Q: What does r²SCAN+rVV10 give for monoclinic C14H13PS in P21?
A: The mean electron mass is 3.60 m_e.

Task: estimate the DFT-r2SCAN result for hexagonal Sr3La in P-6m2.
Answer: states at the Fermi level per eV per atom of its element (Sr 4d) 0.28, states at the Fermi level per eV per atom of its element (La 5d) 0.42 and states at the Fermi level per eV per atom of its element (La 4f) 0.044